Computed values

GGA-PBE predicts that TlInGeCl3I3 (R3m) (remark: doubtful: the cell and its end members may not have kept one structure) has an energy of mixing from Tl2GeCl3I3 and In2GeCl3I3 in the R3m structure of -1.002 meV/atom.